Simulation summary

At the PET-OMat-S (machine-learned potential) level, neutral Vac(P) (site 3 of 3) in ordered Ta₀.₂₅Nb₀.₇₅As₀.₂₅P₀.₇₅ (Cm, no. 8) (24-atom cell, from the pure elements) shows a formation energy E_f of 4.05 eV.
According to MACE-MPA-0 (machine-learned potential), a neutral Sr vacancy (site 2 of 2) in Sr3ZrTi2O9 (P-3m1) (30-atom cell, from the pure elements) has a formation energy E_f of 7.94 eV.
According to PET-MAD-S 1.6 (machine-learned potential), neutral Vac(N) in ordered Zr₀.₅Ti₀.₅N (R-3m, no. 166) (28-atom cell, from the pure elements) has a formation energy E_f of 2.76 eV.
At the PBEsol level, neutral Vac(Si) in MoSiC₂ (P-4m2, no. 115) (32-atom cell, from the pure elements) shows a formation energy E_f of 2.19 eV.